{"compound": "NbMoAl6", "space_group": "P4/mmm", "method": "SOGGA", "formation energy from the elements [eV per atom]": -0.34}
{"compound": "Ga2Al4N3As3", "space_group": "P3m1", "method": "HSE06", "theoretical bandgap energy [eV]": 0.00}
{"compound": "AlNbO4", "space_group": "F-43m", "system": "keeping the AlVO4 lattice", "method": "HSE06", "mean NN distance [Å]": 1.680, "average of the 4 shortest interatomic distances from the Nb site [Å]": 1.772}
{"compound": "In6WO12", "space_group": "R-3", "system": "under uniaxial strain of -3.6% in the [0001] direction, other dimensions fixed", "method": "r2SCAN", "lowest zone-center optical phonon frequency (negative if imaginary) [cm-1]": 94.48, "orientationally averaged electronic relative permittivity ε_r,∞": 4.757, "static refractive index n(0) averaged over directions": 2.181, "linear birefringence (e-ray index minus o-ray index)": -0.076}
{"compound": "SrPb2O2I2", "space_group": "C2/m", "system": "(001) in-plane biaxial strain of +3%", "method": "optB88-vdW", "strain energy per atom [meV/atom]": 9.536, "average in-plane normal stress (+ tensile, − compressive) [GPa]": 1.641}
{"compound": "CaRhAl4Si2", "space_group": "P4/mmm", "method": "r2SCAN", "volume [Å³ per atom]": 17.8}
{"compound": "In2AlP3", "space_group": "P-3m1", "system": "(0001) in-plane biaxial strain of -2%", "method": "r2SCAN", "a-axis length [Å]": 3.706, "unit-cell edge length c [Å]": 9.445, "ρ_calc [g/cm^3]": 5.165, "mean NN distance [Å]": 2.622, "shortest center-to-vertex distance in the Al coordination polyhedron [Å]": 2.544, "maximum first-shell bond length around aluminum [Å]": 2.544}
{"compound": "LaPdPb2Si", "space_group": "I4mm", "method": "PBEsol", "remark": "without LO-TO splitting", "highest optical phonon frequency at Γ [cm-1]": 367}
{"compound": "RuTeSe", "space_group": "Pmn21", "method": "PBEsol", "K_0 [GPa]": 134}
{"compound": "In2GaAl2As5", "space_group": "I-4m2", "method": "PBEsol", "formation energy from the elements [eV per atom]": -0.30}
{"compound": "Sn3SiGe4", "space_group": "Amm2", "system": "+1% biaxial strain in the (100) plane", "method": "MACE-MPA-0 (machine-learned potential)", "remark": "without LO-TO splitting", "highest optical phonon frequency at Γ [cm-1]": 294}
{"compound": "NiAgO2", "space_group": "P2/m", "method": "r2SCAN", "formation energy from the elements [eV per atom]": -0.71}
{"compound": "Fr2ZnCdI6", "space_group": "P-3m1", "method": "PET-MAD-S 1.6 (machine-learned potential)", "remark": "without LO-TO splitting", "highest optical phonon frequency at Γ [cm-1]": 156}
{"compound": "B2 RhAl", "space_group": "Pm-3m", "system": "(111) in-plane biaxial strain of +1%", "method": "r2SCAN", "volume [Å³ per atom]": 13.4}
{"compound": "Ga5AlAs4Sb2", "space_group": "P3m1", "method": "r2SCAN", "lowest zone-center optical phonon frequency (negative if imaginary) [cm-1]": 34.05, "isotropic average of the lattice thermal conductivity tensor at 300 K [W/(m·K)]": 22.80, "phonon thermal conductivity κ_ph in the plane normal to c at 300 K [W/(m·K)]": 26.95, "mean phonon thermal conductivity κ_ph at 300 K, excluding phonon-isotope scattering [W/(m·K)]": 23.23}
{"compound": "V2MoO8", "space_group": "Cmm2", "system": "(001) in-plane biaxial strain of +1%", "method": "r2SCAN", "strain energy per atom [meV/atom]": 2.734, "average in-plane normal stress (+ tensile, − compressive) [GPa]": 3.378}